First-principles data

According to r2SCAN meta-GGA, silicon monoarsenide (P63/mmc) has a formation energy of -0.11 eV per atom. According to r²SCAN+rVV10, Rb4N8I2 (Pmm2) has a formation energy of -0.54 eV per atom. At the HSEsol level, ordered KMg0.5Cd0.5As (Ibam) shows a formation energy of -0.65 eV per atom. According to r²SCAN+rVV10, Mn4MgTe5 (I-4) has a formation energy of -0.63 eV per atom.